First-principles data

Compound  Space group  Theory  Volume [Å³ per atom]
InRh2Zn  Fm-3m  HISS  14.7